When NiLi2Ge (F-43m) is calculated with r2SCAN, the calculated band gap is 0.00 eV. When HfAu2CdO4 (P2/m) is calculated with HSE06+D3, the calculated band gap is 2.41 eV. We ran r²SCANh on perovskite FeTiO3 (Pnma) and found that its calculated band gap is 0.98 eV. We ran HSE06 on MnAgCl3 (P6322) and found that its calculated band gap is 3.75 eV. We ran r2SCAN on CuIr2Zr (P4/mmm) and found that its calculated band gap is 0.00 eV. We ran HSE06 on LaCN2F (Cmcm) and found that its calculated band gap is 3.98 eV. We ran r²SCAN+U on VRhNiO5 (C2/c) and found that its calculated band gap is 0.42 eV. When TcVBr6 (R3) is calculated with r²SCAN+rVV10, the calculated band gap is 0.38 eV.